Q: What does SevenNet-l3i5 (machine-learned potential) give for LiBiCr4O8 in I-4m2 (+3.6% uniaxial strain along [100], other dimensions held) (remark: doubtful)?
A: The energy difference ΔE with respect to the unstrained lattice is 8.157 meV atom⁻¹ and the uniaxial stress (tension positive) is 6.052 GPa.

Q: What does MACE-MPA-0 (machine-learned potential) give for Zr₄PtZn in No. 12 ((001)-plane biaxial strain: +1%)?
A: The energy difference ΔE with respect to the unstrained lattice is 2.203 meV atom⁻¹ and the mean in-plane stress (negative in compression) is 1.714 GPa.

Q: What does CHGNet 0.3.0 (machine-learned potential) give for orthorhombic ZnSiN₂ in No. 33 (-1% strain applied along the [010] axis)?
A: The energy difference ΔE with respect to the unstrained lattice is 0.705 meV atom⁻¹ and the uniaxial stress (tension positive) is -2.139 GPa.

Task: estimate the PET-OMat-S (machine-learned potential) result for ordered GaAs₀.₈Sb₀.₂ in No. 8 (uniaxially strained by +4.5% along [010], zero transverse strain).
Answer: energy difference ΔE with respect to the unstrained lattice 16.00 meV atom⁻¹ and uniaxial stress (tension positive) 4.336 GPa